Calculated properties

| Formula | Case | Functional | Remark | Dissociation energy into adsorbed 3-atom and 2-atom clusters [eV] |
|---|---|---|---|---|
| Ru_5 cluster supported on a MoS₂ monolayer | lowest-energy isomer identified, without surface reaction | DFT-PBEsol | the same calculation in r2SCAN+rVV10 missed its lab check; rests on an intact structure that is metastable against reacting with the surface | 2.01 |